With MACE-MPA-0+D3(BJ) (machine-learned potential), we obtain for Pb3HfTi2O9 in Cmmm a softest optical mode frequency at q = 0 (negative if unstable) of -168.2 1/cm.
With hybrid DFT (HSE06), we obtain for K3ErI6 in Fm-3m a highest spin moment of any atom of 2.929 μB.
Calculations on CdZnS2 in P3m1 (same cell size and shape as CdZnSe2) with MACE-MPA-0 (machine-learned potential) yield a softest optical mode frequency at q = 0 (negative if unstable) of 54.60 1/cm.
Calculations on InAl3O6 in Cm with DFT (PBEsol) yield a ΔE_f of -2.62 eV atom⁻¹.
With rev-vdW-DF2, we obtain for HfZrSi2O8 in Amm2 a m_h* (harmonic average over directions) of 1.404 m₀.
With DFT (PBEsol), we obtain for CdSnSbBi in R3m a unit-cell edge length a of 4.692 Å, a lattice constant c of 22.43 Å, a ρ of 6.545 g/cm³, an average distance from each atom to its closest neighbor of 2.817 Å, a distance from cadmium to the closest atom in its first coordination shell of 2.741 Å and a longest Cd–X distance (X = first-shell neighbor) of 3.010 Å.
Calculations on Ba2AlTaO6 in P4/mmm with DFT (PBEsol) (remark: doubtful) yield an effective mass of electrons of 0.41 m₀.
Calculations on Mn4GaAlB4 in Cmmm with MACE-MPA-0 (machine-learned potential) yield a softest optical mode frequency at q = 0 (negative if unstable) of 123.6 1/cm.